Computed values

compound & symmetry & system & method & remark & ΔE$_{sub}$ [eV] \\
\hline
TaWS$_2$Se$_2$ & P3m1 & As dopant on a S site ($\mathrm{As_{S}}$) (next to 3 Ta), 1 in 8 & PBE+D3(BJ) & - & 2.29 \\
InNa$_3$O$_2$ & Pmmm & Pb dopant on an In site ($\mathrm{Pb_{In}}$), 1 in 4 & DFT-LDA & doubtful: it includes the strain energy of another functional's geometry & 0.09 \\
NbWC & P4/nmm & Zr substituting for Nb, 1 in 8 & GGA-PBEsol & - & -0.77 \\
ZnSe2O5 & Pbcn & Cl substituting for O (site 1 of 3), 1 in 20 & MACE-MPA-0 (machine-learned potential) & - & 1.78 \\
TiSn3S8 & R-3m & Te substituting for S (next to 2 Sn and 1 Ti), 1 in 16 & PET-OMat-S (machine-learned potential) & - & 0.61 \\
Sc$_2$GaN$_3$ & Cmc2$_1$ & Mg dopant on a Sc site ($\mathrm{Mg_{Sc}}$), 1 in 12 & r2SCAN meta-GGA & - & 3.43 \\
MgHg2Zn3S6 & Cm & Ga substituting for Zn (site 3 of 3), 1 in 6 & MACE-MPA-0 (machine-learned potential) & - & 0.32 \\
B2 RuAl & Pm-3m & Ge substituting for Al, 1 in 16 & GGA-PBEsol & - & 0.26 \\
ordered W$_{0.5}$Mo$_{0.5}$GeSi & P4mm & Mn dopant on a W site ($\mathrm{Mn_{W}}$), 1 in 4 & GGA-PBEsol & doubtful: it includes the strain energy of another functional's geometry & 0.37 \\
La2Ti2O7 & Cmc21 & Y substituting for La (12-fold site), 1 in 8 & GGA-PBEsol & - & -0.21 \\
ordered Hf$_{0.5}$Zr$_{0.5}$O$_2$ & Pban & Bi dopant on a Zr site ($\mathrm{Bi_{Zr}}$), 1 in 4 & GGA-PBE & - & 8.01 \\
GeSiO4 & C2221 & Bi substituting for Ge, 1 in 4 & r2SCAN meta-GGA & doubtful: it includes the strain energy of another functional's geometry & 3.70 \\
TaNbVN3 & P3m1 & Sb substituting for Ta, 1 in 4 & revTPSS & doubtful: it includes the strain energy of another functional's geometry & 5.45 \\
tetragonal PbTiO3 & P4mm & Ba substituting for Pb, 1 in 6 & DFT-LDA & doubtful: it includes the strain energy of another functional's geometry & -4.72 \\
A15 Cr$_3$Si & - & vanadium dopant on a Cr site, 1 in 24 & LAK & doubtful: it includes the strain energy of another functional's geometry & -0.95 \\
ordered Ge$_{0.125}$Si$_{0.875}$ & Amm2 & Ga dopant on a Ge site ($\mathrm{Ga_{Ge}}$), 1 in 4 & DFT-LDA & doubtful: it includes the strain energy of another functional's geometry & 0.61 \\